Computed values

crystal; case; theory; remark; energy barrier for the surface reaction from the adsorbed initial state [eV]
reaction Ru(hfac)2(CO)2* → Ru(CF3C(O)CC(CF3)O)(hfac)(CO)2* + H* on Ru(0001) precovered with 13.2 Al per nm²; 1.59 nm² cell, hfac: hexafluoroacetylacetonate; optB88-vdW//rev-vdW-DF2; "the same calculation in rev-vdW-DF2 missed its lab check on clean surfaces' barriers; the surface itself rearranges; an adsorbed state may be short-lived; the barrier may be too high, as the path starts above the reactants' lowest state; the layer rearranges into a higher form than its reference, and a lower one may exist; the search may have missed a lower arrangement of the layer"; 1.67